First-principles data

low-density a-InGaZnO4 (ρ = 5.24 g/cm³), O atom (neighbours Ga at 1.82 Å (which has 3 O), Zn at 2.01 Å (4 O), In at 2.06 Å (6 O); 2.92 Å from the defect) at an O vacancy (charge +1; the missing O was bonded to 1 Ga and 2 Zn; nearest metals Ga at 1.8 Å, Zn at 2.0 Å, Zn at 2.2 Å, Zn at 3.0 Å and Ga at 3.6 Å) | LAK on r2SCAN geometries (remark: a learned potential made the glass; this form is never the stable one in HSE06) | net s spin on the atom (in its PAW sphere): 0.007 electrons | net p spin on the atom (in its PAW sphere): 0.098 electrons